Computed values

| Crystal | Space group | Theory | Remark | Energy of mixing from Sc2Ge2Se5 and Sc2Ge2S5 in the P-3m1 structure [meV/atom] |
|---|---|---|---|---|
| Sc$_2$Ge$_2$SeS$_4$ | P3m1 | HSE06 hybrid DFT | doubtful: it includes the strain energy of another functional's geometry | 18.83 |
| Sc$_2$Ge$_2$Se$_2$S$_3$ | P3m1 | HSE06 hybrid DFT | doubtful: it includes the strain energy of another functional's geometry | 15.15 |